crystal; case; theory; remark; result
clean (110) surface of molybdenum; reaction MoCl5 → MoCl4* + Cl*, 1.12 nm² cell; optB88-vdW//r2SCAN+rVV10; not checked against measurements; adsorbed-product state energy with respect to the isolated reactants -6.85 eV
the reaction RuH2* → RuH* + H* on Ru(0001); -; RPBE//rev-vdW-DF2; this method puts whole depositions too far uphill; reaction energy with each species adsorbed separately -0.15 eV